DFT results

single Pt adatom on 0.25 ML I/Pt(111) by PBEsol (remark: the adatom is metastable, as it's lower once it enters or rearranges the surface; the added element's arrangement is assumed) → nearest-neighbor I distance at the lowest-energy site 2.58 Å, vertical adatom height in the most favourable adsorption site, referenced to the clean surface's outermost atom -0.18 Å, Bader charge at the most stable site -0.11 e, adatom local spin magnetic moment, magnitude, by Hirshfeld analysis at the energetically most favourable site 0.00 μB